Simulation summary

reaction AlH(CH$_3$)$_2$* → AlH(CH$_3$)* + CH$_3$* on Al/Co-terminated CoAl(110) precovered with 3.3 CH$_2$CHCH$_2$ per nm², surface cell area 0.91 nm²
functional: rev-vdW-DF2
remark: the saddle has no imaginary mode on a rigid slab; the barrier may be too low, as DFT didn't follow the whole path
d(Al–C) at the transition state for the bond being cleaved: 2.86 Å
Q$_{ads}$^TS (Bader, net): 0.01 e
ZPE correction to the forward barrier: -0.01 eV

reaction Al(C2H5)3* → Al(C2H5)2* + C2H5* on Al-terminated γ-TiAl(110) precovered with 8.8 Cl per nm², surface cell area 1.37 nm²
functional: rev-vdW-DF2
remark: the surface itself rearranges; counts from the reactant's rearranged layer; the top may be too high, as its layer is in a higher form than the reactant's; the search may have missed a lower arrangement of the layer; may include a further rebuilding of the surface; the layer is metastable
d(Al–C) at the transition state for the bond being cleaved: 3.42 Å
imaginary frequency of the transition state (magnitude, rigid slab): 43 1/cm
Q$_{ads}$^TS (Bader, net): 0.16 e
ZPE correction to the forward barrier: 0.04 eV